DFT results

| compound | symmetry | system | functional | remark | result |
|---|---|---|---|---|---|
| Ir(111) with an adatom | - | reaction IrCl2(CO)2* + CO(g) → IrCl2(CO)3* at the added Ir atom (originally bonded to 3 Ir), 1.59 nm^2 surface supercell | RPBE//r²SCAN+rVV10 | not checked against measurements; a state may be metastable | ΔE_uptake of the ligand -0.66 eV |
| IrO2 | P42/mnm | rutile-type structure, in tension along [100], other stresses relaxed | PBEsol | - | true stress in tension at 30% strain 51.2 GPa; true stress in tension at 32.5% strain 50.7 GPa; true stress in tension at 35% strain 48.4 GPa |
| reaction Ru(cyclo[C(CH2)CHCHCHCH])(MeCp)* → Ru(MeCp)* + cyclo[C(CH2)CHCHCHCH]* on Ru(0001) | - | - | r²SCAN+rVV10//rev-vdW-DF2 | this method puts whole depositions too far uphill | ΔE of reaction with adsorbates at infinite separation -0.92 eV |
| the gas-phase reaction TiH(NEt2)3 → Ti(NEt2)2 + HNEt2 | - | - | PBE0-D3(BJ) | - | magnitude of the imaginary vibrational frequency at the first-order saddle point 1270 cm^-1; TS Ti-H bond distance (cleaving bond) 1.863 angstrom; TS Ti-N bond distance (cleaving bond) 2.001 angstrom; transition-state N-H bond length (bond being formed) 1.317 angstrom |
| Mn at the coincidence interface of Cu(111) with N-terminated WC-type TaN(0001) | - | substituting for Cu 0.8 Å from the interface plane, one solute atom per 0.66 nm², matched at 4:3 surface cells, rotated by 30°, TaN strained by -0.6% and -0.6% | r²SCAN | not checked against measurements; an idealized interface, with no sites tried inside the TaN | E_seg vs. substitutional solute in bulk Cu (E_seg < 0: segregation favored) -0.92 eV |
| Ge-doped polar orthorhombic Hf0.5Zr0.5O2 (Pca2₁) with Ge on 6.25% of cation sites | - | (111)-oriented film, ε = +2% (biaxial), one Hf15Zr15Ge2O64 special quasirandom structure, monodomain, x1 along the long cell axis, x3 along P referenced to fluorite | PBEsol | not checked against measurements | second-order elastic constant C11 222 GPa; second-order elastic constant C22 346 GPa; second-order elastic constant C33 350 GPa; second-order elastic constant C23 114 GPa; second-order elastic constant C13 55 GPa; second-order elastic constant C12 82 GPa |
| an adlayer of atomic Br on Al/Sc-terminated Al3Sc(111) | - | 1.16 nm² cell | r²SCAN+rVV10//rev-vdW-DF2 | not checked against measurements | integral formation energy per adsorbate at 0.9 nm⁻², referred to gaseous Br2 -2.46 eV; integral formation energy per adsorbate at 1.7 nm⁻², referred to gaseous Br2 -2.48 eV; integral formation energy per adsorbate at 3.4 nm⁻², referred to gaseous Br2 -2.42 eV; integral formation energy per adsorbate at 4.3 nm⁻², referred to gaseous Br2 -2.38 eV; integral formation energy per adsorbate at 5.2 nm⁻², referred to gaseous Br2 -2.36 eV; integral formation energy per adsorbate at 6.0 nm⁻², referred to gaseous Br2 -2.31 eV |
| methylated amorphous SiO2 (a model of SiOCH), with 2.8 Si-CH3 and 1.4 OH per nm² | - | reaction O-H* + Ru(cymene)(chd) → O-Ru(chd)(cymene·H)* (Ru(cymene)(chd) = (1,3-cyclohexadiene)(p-cymene)ruthenium) at a full inhibitor layer of acetic acid (bound by AcOH + OH* → C2H3O2* + H2O; 0.7 per nm²), 1.45 nm² cell | r²SCAN+rVV10 | an unconfirmed saddle; one patch of a glass that a learned potential made; the slab may have a lower form | reacting H-C distance at the transition state 1.28 angstrom; reacting Ru-O distance at the transition state 2.06 angstrom; reacting O-H distance at the transition state 1.36 angstrom; reacting Ru-C distance at the transition state 3.25 angstrom |
| gas-phase ion-pair formation e⁻ + InEt2 → InEt⁺ + C2H5⁻ + e⁻ | - | - | ωB97M-V//ωB97X-D3(BJ) | not checked against measurements | reaction threshold energy from thermochemistry at 0 K 8.13 eV |
| TaO(NH2)⁺ + NH2 + 2e⁻ channel in electron ionization of gas-phase TaO(NH2)2 | - | - | PBE0-D3(BJ)//ωB97X-D3(BJ) | not checked against measurements | reaction threshold energy from thermochemistry at 0 K 11.73 eV |
| H* + Ti(C2H5)Cl3* → C2H6* + TiCl3* on Al-terminated Al3Ti(110) | - | - | RPBE//rev-vdW-DF2 | - | activation energy E_a (reference: reactants adsorbed separately) 0.59 eV |
| tetragonal polymorph of HfO2 (P42/nmc) with 12.5% of its cation sites taken by La and 12.5% by Ta | - | zero external stress, random alloy modelled by one Hf24La4Ta4O64 SQS | r²SCAN+rVV10 | not checked against measurements; the tetragonal cell is distorted, and is tetragonal only on average | mean optical dielectric constant 4.79 |